DFT results

[r²SCAN] RuIn8Sc7F48 [R-3] (remark: the magnetic order is undecided): maximum atomic magnetic moment μ_max = 0.66 Bohr magnetons, magnetisation μ0M = 0.01 T, FM stabilisation energy against the most favourable competing order = 0.0 meV per magnetic atom
[r2SCAN+rVV10] LaMgHg [P-62m]: bulk modulus K = 54 GPa